Simulation summary

formula; symmetry; system; method; remark; result
trigonal Ti2Co3Ga; P-3m1, no. 164; -; DFT (PBEsol); -; net spin moment 0.32 Bohr magnetons per atom
W2Mo2STe7; P3m1; neutral Te vacancy (site 5 of 7), 36-atom cell; rVV10; -; "total spin magnetic moment of the cell 2.01 Bohr magnetons; largest atomic spin magnetic moment 0.588 Bohr magnetons"
trigonal Pd2Au3In3; P31m, no. 157; Ni_Au center, site fraction 1/9; DFT (r2SCAN); -; DOS within ~0.4 eV of EF 0.272 states/eV per atom
monoclinic Sc3AsS; P2_1/m, no. 11; -; DFT (r2SCAN); -; DOS within ~0.4 eV of EF 0.609 states/eV per atom
monoclinic ordered Ge0.5Si0.5O2; Pc, no. 7; -; DFT (PBEsol); doubtful; hole conductivity effective mass (directional harmonic mean) 3.748 m₀
trigonal In5GaSe3S3; P3m1, no. 156; Pb_Ga center, site fraction 1/4; r2SCAN+rVV10; doubtful: the moment doesn't fit the electron count, so bands are partly filled on this k-mesh; "total spin magnetic moment of the cell 0.559 Bohr magnetons; largest atomic spin magnetic moment 0.067 Bohr magnetons"
monoclinic In2GaP2Sb; Cm, no. 8; -; SevenNet-l3i5 (machine-learned potential); -; "G_VRH 27.46 GPa; E_VRH 70.21 GPa; Poisson's ratio (Voigt–Reuss–Hill average) 0.278; empirical-model Hv 4.146 GPa; longitudinal wave velocity of the polycrystalline aggregate 4.284 km s⁻¹; transverse elastic wave velocity in the polycrystal 2.374 km s⁻¹"
trigonal Ba3MnSb2O9; P-3m1, no. 164; Sn_Sb center, site fraction 1/4; DFT (PBEsol); -; ΔE_sub -0.74 eV